Calculated properties

* cubic Mo (Im3̄m), Mo-site Ge at an edge dislocation with b ∥ ⟨100⟩, slip vector ⟨100⟩ on (011), line sense along ⟨011⟩, one defect per 8.9 Å of dislocation length: PBEsol nearest-neighbor distance of Ge at the dislocation core 2.52 Å, Löwdin atomic charge of Ge at the dislocation core -0.48 e, separation between the most favourable binding site and the centre of the dislocation core 1.6 Å, excess Voronoi volume of the lowest-energy site, evaluated in the undecorated dislocation core -6.2 %